Simulation summary

the Na-Ni-Al compound NaNi₂Al₉ (P6/mmm) was studied in r2SCAN meta-GGA, where its shear modulus equals 60 GPa and its Young's modulus equals 146 GPa.
GeSe₂ (Fdd2) was studied in r2SCAN+rVV10, where its elongation of the equilibrium shape equals 1.35.
CuAu-ordered GaAlAs2 (P-4m2) was studied in an optimally tuned hybrid (PBE-based), where its tuned share of exact exchange at short range equals 28.7 % and its spread of the Wannier function that it's tuned on equals 3.01 Å².
The (151) surface of Mn5Fe (Cmmm) was studied in r2SCAN meta-GGA, where its surface energy equals 2.0 J/m².